Computed values

When the substitutional Ti-S pair (both on Ru sites) in ruthenium (Ru) [P63/mmc] (96-site supercell, pair separation 2.60 Å, lattice-site separation 2.71 Å, 2 common host neighbors) is calculated with DFT-r2SCAN, the d_min(S-Ru) is 2.28 Å and the displacement of S from the ideal lattice site is 0.48 Å.